DFT results

NiSi2 (nickel disilicide) [Fm-3m], F substituting for Ni in an off-center position
functional: r²SCAN
remark: the real crystal may never be dilute in its defects
relaxation volume in a 192-site supercell: 7.8 Å3
shortest defect–Si distance: 1.78 Å
off-center displacement of the F defect atom: 1.29 Å
Bader net charge of the fluorine atom forming the defect: -1.01 e

ordered Hf0.5Zr0.5O2 [Pc], Ti substituting for Hf neighboring H in an interstitial position (Ti(Hf)–H(i)), alloy with ordered site occupancies, energetically preferred defect structure taken separately for each charge
functional: DD-r2SCAN
remark: not checked against measurements
relaxation volume at charge -2, Fermi level at the top of the valence band: 3.0 Å3
relaxation volume in charge state -2 with the Fermi level at the conduction band minimum: -1.4 Å3

Mo3Al [Pm-3n], Cu substituting for Mo (Cu(Mo))
functional: r²SCAN
relaxation volume in a 216-site supercell: -1.5 Å3
shortest defect–Mo distance: 2.53 Å
Bader net charge of the copper atom forming the defect: -0.47 e

diamond cubic elemental silicon, substitutional Rh (Rh(Si)), global-minimum configuration found for each charge state
functional: HSE
relaxation volume of the defect with charge 0: -4.0 Å3
lower bound over defect orientations of the formation energy change per unit tensile biaxial strain in the (001) plane, defect charge 0: -12 meV/%
maximum dE_f/dε over defect orientations for biaxial tensile strain in the (001) plane, charge state 0: 52 meV/%
lowest slope of formation energy vs. tensile strain among defect orientations, uniaxial stress along [110], charge 0: -53 meV/%
maximum ∂E_form/∂ε over orientations, uniaxial tension along [110] with lateral relaxation, charge state 0: 42 meV/%

InGaZnO4 (indium gallium zinc oxide) [P2/m], Sn substituting for Ga neighboring a Zn antisite on the Ga site (Sn(Ga)–Zn(Ga)), cation-ordered structure, lowest-energy configuration for each charge state
functional: r²SCAN
remark: not checked against measurements
relaxation volume of the defect with charge 0: 10.0 Å3
biaxial strain coefficient of the formation energy, (001) plane, tensile strain positive, charge state q = 0: -73 meV/%
slope of defect formation energy vs. axial tensile strain, uniaxial stress in the [100] direction, q = 0: -12 meV/%

CaF2 (calcium difluoride) [Fm-3m], Cu in an interstitial position (Cu(i)), lowest-energy structure on the migration pathway
functional: HSE
remark: not checked against measurements
relaxation volume at charge +1, Fermi level at the top of the valence band: 8.7 Å3
relaxation volume in charge state +1 with the Fermi level at the conduction band minimum: 20.9 Å3

Al3Zr [I4/mmm], Co on Al's site, the 4c Al site, D023 structure
functional: r²SCAN
relaxation volume in a 200-site supercell: -3.3 Å3
shortest defect–Al distance: 2.71 Å
Bader net charge of the cobalt atom forming the defect: -0.96 e
m_loc(Co defect), sign relative to the total moment of the cell: 1.71 μB

Rh (elemental rhodium) [Fm-3m], substitutional Ti (Ti(Rh))
functional: RPBE
remark: the same calculation in PBEsol missed its lab check
relaxation volume: 1.2 Å3
dE_f/dε for biaxial strain in the (111) plane, tension positive: -26 meV/%
dE_f/dε (uniaxial stress ∥ [100], tensile ε > 0): -7 meV/%

beta-gallium sesquioxide, Cu in an interstitial position (Cu(i)), lowest-energy structure on the migration pathway
functional: r²SCAN
remark: not checked against measurements
relaxation volume at charge +1, Fermi level at the top of the valence band: 11.4 Å3
relaxation volume in charge state +1 with the Fermi level at the conduction band minimum: 18.6 Å3

4H-SiC [P63mc], F on C's site next to a vacancy of Si, in its lowest form at each charge
functional: r²SCAN
remark: not checked against measurements
relaxation volume at charge -1, Fermi level at the top of the valence band: 4.3 Å3
relaxation volume in charge state -1 with the Fermi level at the conduction band minimum: 4.0 Å3
dE_f/dε_∥ ((001) biaxial strain, tension positive, charge state -1, EF = E_VBM): -62 meV/%
dE_f/dε for uniaxial stress ∥ [100] (ε > 0 in tension, q = -1, EF = E_VBM, min. over orientations): -26 meV/%
upper limit over orientations of the formation energy vs. tensile strain slope, uniaxial stress along [100], charge -1, Fermi energy at the valence band edge: -23 meV/%

wurtzite AlN [P63mc], Zr on Al's site next to a vacancy of Al, in its lowest form at each charge
functional: HSE
remark: not checked against measurements
relaxation volume at charge -1, Fermi level at the top of the valence band: 10.2 Å3
relaxation volume in charge state -1 with the Fermi level at the conduction band minimum: 3.2 Å3
dE_f/dε_∥ ((001) biaxial strain, tension positive, charge state -1, EF = E_VBM): -491 meV/%
dE_f/dε for uniaxial stress ∥ [100] (ε > 0 in tension, q = -1, EF = E_VBM, min. over orientations): -182 meV/%
upper limit over orientations of the formation energy vs. tensile strain slope, uniaxial stress along [100], charge -1, Fermi energy at the valence band edge: -165 meV/%

wurtzite gallium mononitride, F substituting for N neighboring F substituting for N (F(N)–F(N)), global-minimum configuration found for each charge state
functional: r²SCAN
remark: not checked against measurements
relaxation volume of the defect with charge 0: 9.1 Å3
biaxial strain coefficient of the formation energy, (001) plane, tensile strain positive, charge state q = 0: -211 meV/%
lowest slope of formation energy vs. tensile strain among defect orientations, uniaxial stress along [100], charge 0: -129 meV/%
maximum ∂E_form/∂ε over orientations, uniaxial tension along [100] with lateral relaxation, charge state 0: -10 meV/%

zinc-blende GaP [F-43m], O on P's site next to a vacancy of Ga, in its lowest form at each charge
functional: r²SCAN
remark: not checked against measurements
relaxation volume at charge -2, Fermi level at the top of the valence band: -24.4 Å3
relaxation volume in charge state -2 with the Fermi level at the conduction band minimum: -18.3 Å3
dE_f/dε_∥ ((001) biaxial strain, tension positive, charge state -2, EF = E_VBM): 154 meV/%
dE_f/dε for uniaxial stress ∥ [110] (ε > 0 in tension, q = -2, EF = E_VBM, min. over orientations): 50 meV/%
upper limit over orientations of the formation energy vs. tensile strain slope, uniaxial stress along [110], charge -2, Fermi energy at the valence band edge: 100 meV/%

rock-salt titanium(III) nitride, Ga substituting for Ti (Ga(Ti))
functional: RPBE
remark: not checked against measurements
relaxation volume: 1.1 Å3
dE_f/dε for biaxial strain in the (001) plane, tension positive: -27 meV/%
dE_f/dε (uniaxial stress ∥ [100], tensile ε > 0): -11 meV/%

A-type lanthanum sesquioxide, Zr in an interstitial position (Zr(i)), lowest-energy structure on the migration pathway
functional: r²SCAN
remark: not checked against measurements
relaxation volume at charge +4, Fermi level at the top of the valence band: 40.7 Å3
relaxation volume in charge state +4 with the Fermi level at the conduction band minimum: 41.9 Å3

zinc-blende Si0.5Ge0.5, Hf in an interstitial position (Hf(i)), chemically ordered alloy, most stable configuration on the diffusion path
functional: HSE
remark: not checked against measurements
relaxation volume at charge +1, Fermi level at the top of the valence band: 16.7 Å3
relaxation volume in charge state +1 with the Fermi level at the conduction band minimum: 13.9 Å3